Simulation summary

Compound; Symmetry; Case; Method; Result
WSi3C4; P3m1; biaxially strained by +2.25% in the (0001) plane, cell otherwise fixed; r2SCAN; "average nearest-neighbor distance 1.936 angstrom; shortest bond length from Si to its first coordination sphere 1.902 angstrom; maximum distance from Si to its first-shell neighbors 1.927 angstrom"
Pb2Sb2O7; Fd-3m; -; PBE; E_f -1.30 eV per atom
TeMoO6; P4/mbm; -; PBE; m_e* 0.18 m0
K2CuAs; Cmcm; at a pressure of 3 GPa; PBEsol; V/N 24.4 Å3/atom